First-principles data

LDA gives a neutral indium-site vacancy (VIn) (site 2 of 2) in trigonal In2Al2P3As in P3m1 (32-atom cell) (remark: doubtful) a total spin magnetic moment of the cell of 0.941 μB.
GAM gives a neutral O vacancy in Ba2OsInO6 in Fm-3m (40-atom cell) (remark: not the ground state) a total spin magnetic moment of the cell of 12 μB and a maximum site-projected spin moment of 2.023 μB.
HSE predicts that Cl substituting for S in BeZn2STe2 in P63mc (1 in 8) (remark: doubtful) has a total spin magnetic moment of the cell of 0.000 μB and a maximum site-projected spin moment of 0.000 μB.
r²SCAN predicts that chromium replacing manganese (CrMn) in tetragonal MnCuZn6 in P4/mmm (1 in 4) (remark: doubtful) has a total spin magnetic moment of the cell of 14.53 μB.